{"compound": "Ga2SeS", "space_group": "No. 10", "method": "DFT (PBEsol)", "remark": "doubtful: it relaxed to a cell whose proportions differ from the given one's by over 8%", "lowest optical phonon at the zone centre (negative if imaginary) [cm⁻¹]": 54.92}